When cubic TaRe<sub>2</sub>Al (space group Fm-3m) is calculated with r²SCAN, the bulk modulus is 263 GPa. We ran Boltzmann equation in r2SCAN on β-SiC (temperature: 300) and found that its r2SCAN direction-averaged lattice thermal conductivity κ<sub>L</sub> at 300 K is 491.8 W/m-K, its smallest principal value of the lattice thermal conductivity tensor at 300 K from the Boltzmann transport equation with r²SCAN is 491.76 W/m-K, its anisotropy factor κ<sub>lat</sub>(max)/κ<sub>lat</sub>(min) at T = 300 K from the BTE with the r2SCAN meta-GGA is 1.00, its mean ratio of phonon line width to phonon frequency at 300 K (DFT-BTE, r2SCAN) is 0.13 % and its coherence fraction κ<sub>C</sub>/(κ<sub>P</sub> + κ<sub>C</sub>) at 300 K from r2SCAN BTE calculations is 0.66 %. In experiments on it, the thermal conductivity is 490 W/(m K) (β (3C), single crystal, 300 K). When Ca3AlSb3 (space group Pnma) is calculated with phonons at Γ and the response to a field (r2SCAN+rVV10), the static dielectric constant used in AMSET is 17.1 and the effective energy of the polar optical phonons is 25 meV. When Ag2CuTaTe4 (silver copper tantalum telluride) (space group P-42m, tetragonal) (temperature: 600, bands: hse06, carriers: holes, doping: 19) is calculated with AMSET without the carriers' screening of phonons (r2SCAN's bands fitted to HSE06's, with spin-orbit coupling), the μ<sub>h</sub> (AMSET, 600 K) is 61 cm²/Vs, the AMSET-calculated p-type mobility at 600 K along the axis with the second-highest mobility is 74 cm²/Vs, the relative contribution of polar optical phonons to hole scattering in the pure crystal at 600 K is 88 %, the 1/τ<sub>POP</sub> (holes, pure crystal, 600 K) is 37.9 per ps, the AMSET-calculated mobility at 600 K for a hole concentration of 10¹⁹ cm⁻³ is 38 cm²/Vs and the p-type conductivity at p = 10¹⁹ cm⁻³ and 600 K (AMSET) is 61 S/cm.